First-principles data

1. Li5InO4 [#12]: DFT (r2SCAN) mean electronic relative permittivity 3.236, long-wavelength refractive index (mean over directions) 1.799
2. Li2CdSnS4 [#121], biaxially strained by -3% in the (001) plane: r2SCAN+D3(BJ) mean electronic relative permittivity 4.654, long-wavelength refractive index (mean over directions) 2.157, birefringence (extraordinary less ordinary index) -0.065
3. PbCd3TeSSe2 [#8], same cell size and shape as PbZn3TeSSe2: DFT (r2SCAN) (remark: doubtful: a control may not isolate what it is meant to, or may not be quite as described) mean electronic relative permittivity 8.529
4. InBiV2O8 [#119]: r2SCAN+D3(BJ)-ATM mean electronic relative permittivity 5.103, long-wavelength refractive index (mean over directions) 2.259, birefringence (extraordinary less ordinary index) 0.223